r2SCAN+rVV10 gives Ac3US7 (Cmcm, #63) a nearest-neighbour bond length d(U–S) of 2.60 angstrom and a nearest-neighbour bond length d(Ac–S) of 2.89 angstrom.

r2SCAN+rVV10 predicts that TaNb2Se2S4 (P3m1, #156) has a Drude plasma frequency of 1.84 eV, a Fermi velocity vF (rms) of 2.42 ×10⁵ m/s, a product of electrical resistivity ρ and carrier mean free path λ of 40.9 ×10⁻¹⁶ Ω m², a minimum plasma energy ħω_p of 1.16 eV, a Drude plasma energy (maximum over directions) of 2.09 eV and a figure of merit ρλ along the optimal transport axis of 32.1 ×10⁻¹⁶ Ω m².

r2SCAN+U gives Cs3UCl7 (Cm, #8) a nearest-neighbour bond length d(U–Cl) of 2.66 angstrom and a nearest-neighbour bond length d(Cs–Cl) of 3.36 angstrom.

r²SCAN gives Ti4PdIn (P4/mmm, #123) a bare conduction-electron plasma energy Ep of 3.75 eV, a minimum unscreened plasma energy over polarizations of 2.61 eV, a lowest plasmon energy of 14.00 eV, a quasi-static Q_LSPR (−ε1/ε2) at 633 nm of 0.10, a solar absorptivity of the opaque material of 42 % and a visible light transmittance of a 10 nm film of 21 %.

r²SCAN gives HfTiAsP (P-6m2, #187) a DOS at the Fermi level (SOC included) of 0.31 per eV per atom.

r²SCAN predicts that Sc5Hf2Zr4 (C2/m, #12) has a worst-axis resistivity scaling figure of merit ρ0 × λ of 22.1 ×10⁻¹⁶ Ω m².

r²SCAN gives NaLu(CO3)2 (C2/c, #15) a nearest-neighbour bond length d(C–O) of 1.28 angstrom, a nearest-neighbour bond length d(Lu–O) of 2.18 angstrom and a nearest-neighbour bond length d(Na–O) of 2.38 angstrom.

r²SCAN predicts that La2Ni2Zn (Immm, #71) has an elastic constant C11 of 118 GPa, an elastic constant C12 of 53.2 GPa, an elastic constant C13 of 63.6 GPa, an elastic constant C22 of 103 GPa, an elastic constant C23 of 57.7 GPa and an elastic constant C33 of 104 GPa.